Crystal	Symmetry	System	experiment	Method	Remark	Result
MgHgTe2	I-42d	-	-	an optimally tuned hybrid (PBE-based, with a spin-orbit correction)	-	calculated Eg^dir − Eg (optimally tuned hybrid) 0.00 eV
FeIrSb5Te	C2/m, #12	temperature: 300, grain: 50	-	HSE06	k-mesh untested	κph at 300 K along the most thermally conductive direction, from the BTE at the HSE06 level 14.68 W/m·K; orientation-averaged phonon thermal conductivity at 300 K excluding phonon-isotope scattering (BTE with the HSE06 hybrid functional) 14.14 W/m·K; a-axis lattice thermal conductivity at 300 K (BTE, HSE06) 14.45 W/m·K; HSE06 phonon thermal conductivity in the b direction at 300 K from Boltzmann transport theory 13.85 W/m·K; c-axis lattice thermal conductivity at 300 K from the Boltzmann transport equation with HSE06 13.46 W/m·K
Sc3C4(100) slab	P2/c, #13	-	-	r²SCAN	-	surface energy γ 1.48 J/m2
Pt2HfO6	Pnnm, #58	-	-	r²SCAN	-	bulk modulus 226 GPa
HgMoAs2Se2	P3m1, #156	-	-	r2SCAN+rVV10	-	formation energy per atom -0.33 eV atom⁻¹
AgZn7Al4	P-3m1, #164	-	-	r²SCAN	-	minimum over directions of the r2SCAN phonon-limited resistivity ρ at 300 K 6.78 μΩ·cm
BiGeTe3	P-31m, #162	temperature: 300	-	r2SCAN+rVV10	-	c-axis lattice thermal conductivity at 300 K from the Boltzmann transport equation with r2SCAN 0.93 W/m·K
PdPtBe2	Fm-3m, #225	spin-orbit: if heavy	-	the Boltzmann equation for a metal (r2SCAN, scaled by Ziman's formula, with PBEsol's spin-orbit correction)	-	Ziman resistivity ρe-ph at T = 77 K (r²SCAN plus SOC correction, if any) 1.09 μΩ·cm
Cu3SiAsSe3	Pmn21, #31	-	-	r²SCAN	-	formation energy per atom -0.22 eV atom⁻¹
AgGeSbO5(101) slab	Pna21, #33	-	-	r2SCAN+rVV10	may be polar	surface energy γ 1.21 J/m2
A15 Nb3Ge	-	-	-	r²SCAN	the magnetic order is undecided	site magnetic moment (max.) 0.09 μ_B; saturation magnetization 0.09 T; magnitude of the spin polarisation P at the Fermi energy 9 %; energy by which FM order is favored over the best competing order 1 meV per magnetic atom
Ge13Se3	Cmcm, #63	-	-	HSE06	-	volume 26.2 Å³ per atom
TlMnBr3	Cmcm, #63	-	-	r2SCAN+U+rVV10	-	formation energy per atom -1.15 eV atom⁻¹
Se11S	P2, #3	temperature: 600, bands: hse06, carriers: holes, doping: 19	-	AMSET without the carriers' screening of phonons (r2SCAN's bands fitted to HSE06's, with spin-orbit coupling)	-	Fröhlich scattering rate for holes in the pristine material at 600 K 40.9 per ps; Seebeck coefficient calculated with AMSET at 600 K and a hole concentration of 10¹⁹ cm⁻³ 505 uV/K
AuGaI4	I-4, #82	-	-	r²SCAN	-	net magnetic moment μ 0.00 μB per atom
Cu3O4	P21/c	-	-	r2SCAN+U	-	bulk modulus 106 GPa
Pt15Sn14S18	R3, #146	-	-	HSE06	-	calculated smallest direct gap 0.57 eV
RbAuAl2Te4	C2/c, #15	-	-	r²SCAN	-	net magnetic moment μ 0.00 μB per atom
LiCrV2S4	P3m1	-	-	HSE06	-	calculated band-gap energy 0.19 eV
Ti4Os3	I4/mmm, #139	start: r²SCAN	-	G0W0@r2SCAN	-	G0W0 electron lifetime at 2 eV 9.1 fs; G0W0 electron inelastic mean free path at 2 eV 2.3 nm; quasihole lifetime at 2 eV from one-shot GW 10.6 fs; hole λ_inel (2 eV, G₀W₀) 3.6 nm; G0W0 electron inelastic mean free path at 5 eV 0.9 nm
ZnIrSbSeS	Pca21, #29	-	-	r2SCAN+rVV10	-	D_calc 8.32 g/cm^3; ΔE vs. competing phases 46 meV per atom; cohesive energy per atom 4.25 eV atom⁻¹
NiNb2O6	P21/c	(110) surface	-	r2SCAN+U	-	IP 7.40 eV
Mg2AgB2	R-3m, #166	-	-	r2SCAN+rVV10	-	net magnetic moment μ 0.00 μB per atom
Ge2Mo2N5	P63/mmc	-	-	r²SCAN	-	formation energy per atom -0.34 eV atom⁻¹
Ti3S4	P63/m, #176	-	Ti3S4 (R-3m): density = 3.82 g/cm³ (X-ray density, X-ray powder diffraction)	r²SCAN	-	D_calc 3.40 g/cm^3; ΔE vs. competing phases -19 meV per atom; cohesive energy per atom 5.36 eV atom⁻¹; N(EF) 0.27 per eV per atom
V3Ru5CuGe	Cm, #8	-	-	r²SCAN	-	D_calc 10.01 g/cm^3; ΔE vs. competing phases 28 meV per atom; cohesive energy per atom 5.64 eV atom⁻¹; N(EF) 0.32 per eV per atom
NaTiO2	P63/mmc, #194	-	-	r²SCAN	-	D_calc 4.00 g/cm^3; ΔE vs. competing phases 13 meV per atom; cohesive energy per atom 5.55 eV atom⁻¹; N(EF) 0.28 per eV per atom
TiNbVO6	Pc, #7	-	-	HSE06, on the structure from r2SCAN, of the electrons alone, at long wavelengths	-	index of refraction 2.383; n_max − n_min 0.172
In4S5	I4/m, #87	-	-	r2SCAN+rVV10	-	current spin polarization (I_maj − I_min)/(I_maj + I_min) 0.00 %; rms group velocity of electrons at the Fermi energy 8.19 10⁵ m/s; smallest principal value of the plasma frequency tensor 3.17 eV; electron mean free path–resistivity product λρ_0 26.7 10⁻¹⁶ Ω m²; (ρλ)_min (best transport axis) 16.4 10⁻¹⁶ Ω m²; product of bulk resistivity and mean free path along the least favourable axis 38.9 10⁻¹⁶ Ω m²
Gd8W7Mo5O48	P1	-	-	HSE06	-	calculated smallest direct gap 5.73 eV
LaNb2B6	Immm, #71	-	-	r²SCAN	-	ρ(300 K) 24.3 μΩ·cm
Cr3O4	I41/amd, #141	-	-	r2SCAN+U	-	bulk modulus 171 GPa